Computed values

Formula & System & Method & O-C bond length within the adsorbate [Å] \\
\hline
CO$_2$* on CO-precovered Ir(111), 3.9 CO nm⁻² & surface cell area 1.03 nm² & rev-vdW-DF2 & 1.17 \\